C₃H₈ClNO₄ [P2₁/c, #14] by r2SCAN+D3(BJ)-ATM -> electron band mass 1.20 m₀
corundum-type In₂O₃ by DFT (r2SCAN) -> electron band mass 0.19 m₀ [lab value: In2O3 (cubic, Ia-3): electron mass = 0.3 m_e]
LiYbTe2 [Imma] by TASK -> electron band mass 0.34 m₀
Lu₂ScNbO₇ [Cmcm, #63] by DFT-PBEsol (remark: doubtful) -> electron band mass 2.18 m₀
WS₂ [P6̄m2, #187], pressurized to 1.5 GPa by rev-vdW-DF2 -> electron band mass 0.59 m₀
CdLa₂MnO₆ [R3̄, #148] by HLE17 -> electron band mass 1.93 m₀
BeZrIrAl [F4̄3m, #216] by rSCAN -> electron band mass 1.30 m₀
C₂H₆Hg [P2₁/c, #14], pressurized to 0.5 GPa by DFT (LDA) (remark: doubtful) -> electron band mass 1.57 m₀
In4AlP4As [R3m], +2% biaxial strain in the (11-20) plane, other dimensions held by DFT (r2SCAN) -> electron band mass 0.07 m₀
Br [Cmce, #64] by r2SCAN+D3(BJ) (remark: doubtful) -> electron band mass 1.41 m₀
InGaMgO₄ [R3m, #160] by DFT-PBEsol -> electron band mass 0.24 m₀
C₄H₅N₂O₃P [P2₁/c, #14], pressurized to 3 GPa by r2SCAN+D3(BJ) -> electron band mass 2.13 m₀
COS [R3m, #160], pressurized to 4.5 GPa by optB88-vdW -> electron band mass 1.45 m₀
Mg2Sn2PAs3 [Pm] by mBJ (remark: doubtful: the gap is so narrow that the bands may be inverted) -> electron band mass 0.09 m₀
C₆H₆S₆ [P2₁/c, #14] by rVV10 -> electron band mass 1.43 m₀
Li₂InGaS₄ [I4̄2m, #121] by DFT-PBEsol -> electron band mass 0.23 m₀
C₁₂H₁₀Br₂ZnN₂O₄ [P1̄, #2] by vdW-DF-C09 -> electron band mass 2.32 m₀
C₈H₄N₂ [P2₁/c, #14] by DFT (LDA) (remark: doubtful) -> electron band mass 2.89 m₀
Hf₂SnGeO₈ [I4̄m2, #119], shear strain of +1.5% between the [110] and [001] directions by DFT-PBEsol -> electron band mass 0.41 m₀
TiSn3O8 [Immm], +2% biaxial strain in the (001) plane by DFT (r2SCAN) (remark: doubtful) -> electron band mass 0.47 m₀
Tl₂PdF₃Br [Amm2, #38] by MS0 -> electron band mass 0.88 m₀
Be₂BO₃H [R3̄c, #167], (0001) in-plane biaxial strain of -1.5% by mTASK (remark: doubtful) -> electron band mass 5.18 m₀
Sc2Bi2Sb2Se9 [Cm] by r2SCAN+D3(BJ) (remark: doubtful) -> electron band mass 0.87 m₀
MgPb₄SSe₄ [I4/m, #87], pressurized to 1.5 GPa by DFT (r2SCAN) -> electron band mass 0.22 m₀